Ag2SnSTe2 (#36); PET-OMat-S (machine-learned potential); bulk modulus: 39 GPa
Rh4InSn6 (#121); GGA-PBEsol; bulk modulus: 116 GPa
Sc3RuGa2Al3 (#189); GGA-PBEsol; bulk modulus: 106 GPa
Ag2In2Te3Se (C2); PET-MAD-S 1.6+D3(BJ) (machine-learned potential); bulk modulus: 44 GPa
V2CrPd (Ama2); SevenNet-l3i5 (machine-learned potential); bulk modulus: 202 GPa
LaY2B6 (#166); r²SCAN; bulk modulus: 129 GPa
MgVO3 (#63); PET-OMat-S (machine-learned potential); bulk modulus: 108 GPa
ScCo2Ga3 (#63); r²SCAN; bulk modulus: 130 GPa
Sr4AlIn3 (#6); PET-OMat-S (machine-learned potential); bulk modulus: 20 GPa
BeHgZnTe3 (Imm2); PET-OMat-S+D3(BJ) (machine-learned potential); bulk modulus: 49 GPa
Rb8SeSTe2 (#10); GGA-PBEsol; bulk modulus: 15 GPa
AgAlSiTeSe3 (#1); GGA-PBEsol; bulk modulus: 37 GPa
LuScCF2 (#12); PET-MAD-S 1.6+D3(BJ) (machine-learned potential); bulk modulus: 102 GPa
Ni2Sn (#194); GGA-PBEsol; bulk modulus: 170 GPa
TiNi3Si8 (#166); MACE-MPA-0 (machine-learned potential); bulk modulus: 142 GPa
Nb6Mo5Rh (#71); PET-OMat-S (machine-learned potential); bulk modulus: 213 GPa
KNa3Ag2SbBi (Pm); SevenNet-l3i5 (machine-learned potential); bulk modulus: 22 GPa
Cr5Ir4 (#139); MACE-MPA-0 (machine-learned potential); bulk modulus: 197 GPa
Mo3Co (#223); SevenNet-0 (machine-learned potential); bulk modulus: 272 GPa
SrMgAl2Si2 (#164); PET-MAD-S 1.6 (machine-learned potential); bulk modulus: 52 GPa
Y2ZnIn (#123); GGA-PBEsol; bulk modulus: 67 GPa
Zn2HgO3 (#12); MACE-MPA-0 (machine-learned potential); bulk modulus: 124 GPa
SrCaSe4 (#125); r²SCAN; bulk modulus: 48 GPa
Y3Pt2Ni (#11); MACE-MPA-0 (machine-learned potential); bulk modulus: 92 GPa